[HSE06 on r2SCAN geometries] amorphous indium-zinc oxide (2:1 In:Zn), O atom (bonded to 3 In and 1 Zn at 1.96 to 2.37 Å), defect-free, melt-quenched sample 6 (remark: such values missed their lab check; a learned potential made the glass): quadrupole coupling C_Q of ¹⁷O = 4.24 MHz